Calculated properties

formula  symmetry  case  method  remark  result
Pt2NiCo21  Immm  -  r2SCAN  -  formation energy -0.03 eV per atom
SnGa2Y5  Fmmm  Cd_Sn center, 1 of 4 replaced  PET-MAD-S 1.6 (machine-learned potential)  -  substitution energy 1.69 eV
Zn8Hg4InCd11S24  P3m1  -  r2SCAN  doubtful: the moment doesn't fit the electron count, so bands are partly filled on this k-mesh  largest spin moment on one atom 0.094 μB
Nb2TiCN2 (110) surface  I4/mmm  film 4.3 angstroms in thickness  r2SCAN  -  work function 2.98 eV
AgCa5  C2/m  Va_Ca⁰ center (10-fold site), 36-atom supercell, Ag-rich conditions  r2SCAN+SOC  doubtful: it includes the strain energy of another functional's geometry  formation energy 1.03 eV
monoclinic aluminium niobate  C2/m  Zr_Al center, 1 of 6 replaced  HSE06  -  calculated widest gap near the Fermi level 3.710 eV; calculated gap between filled and empty levels 1.282 eV; net spin moment of the cell 1 μB; largest spin moment on one atom 0.399 μB
Sn2AuSb (11-20) surface  R-3m  film 8.4 angstroms in thickness  HSE06  -  calculated band gap 0.00 eV
PdTa2C  R-3m  -  rev-vdW-DF2  -  density of states within about 0.4 eV of the Fermi level 0.553 states/eV per atom